Calculated properties

Task: estimate the GGA-PBEsol result for NiSn [Cmcm].
Answer: lowest optical-branch frequency at the BZ center (negative for an imaginary mode) 104.3 cm^-1

Q: What does r²SCAN give for Cu3Au2Sn [C2/m] (-2% biaxial strain in the (010) plane) (remark: doubtful: two programs disagree under PBEsol)?
A: The length of lattice vector b is 3.604 angstrom.

Task: estimate the GGA-PBEsol result for Sc2AlN3 [Immm, No. 71] (-1% axial strain in the [001] direction) (remark: without LO-TO splitting).
Answer: maximum zone-center phonon frequency (no LO-TO splitting) 633 cm^-1

Q: What does Tersoff (force field) give for GaN (+1% isotropic strain within the (11-20) plane)?
A: The elastic strain energy is 2.594 meV atom⁻¹ and the mean in-plane normal stress in the tension-positive convention is 3.649 GPa.

Q: What does MACE-MPA-0 (machine-learned potential) give for Co3N [P6322, No. 182] (+1.5% axial strain in the [0001] direction)?
A: The elastic strain energy is 1.468 meV atom⁻¹ and the σ (uniaxial, tension positive) is 3.325 GPa.

Q: What does GGA-PBEsol give for Ag2GaAl2 [P-3m1, No. 164] (lattice fixed to that of Pd2GaAl2)?
A: The c-axis resistivity scaling figure of merit (ρ0λ) is 14.37 10⁻¹⁶ Ω m².

Task: estimate the SevenNet-l3i5 (machine-learned potential) result for LuBiO4 [C2/c, No. 15].
Answer: lowest optical-branch frequency at the BZ center (negative for an imaginary mode) 80.09 cm^-1

Q: What does r²SCAN+D4 give for MgCd3Hg2Te6 [P3m1, No. 156]?
A: The electron effective mass m* is 0.06 mₑ.

Task: estimate the TASK result for LiCd2GaO4 [I-42m, No. 121].
Answer: hole effective mass (harmonic mean over directions) 0.950 mₑ

Q: What does GGA-PBEsol give for TaMoIr2 [I-4m2, No. 119] (remark: without LO-TO splitting)?
A: The maximum zone-center phonon frequency (no LO-TO splitting) is 206 cm^-1.

Task: estimate the optB88-vdW result for La2Si [Cmcm].
Answer: formation energy from the elements -0.47 eV per atom

Task: estimate the HSE result for Ca2Rh3Ni [R-3m, No. 166] (under uniaxial strain of +2% in the [1-100] direction, other dimensions fixed).
Answer: density of states N(E) averaged over approximately EF ± 0.2 eV 0.576 states/eV per atom, elastic strain energy 4.201 meV atom⁻¹ and σ (uniaxial, tension positive) 3.872 GPa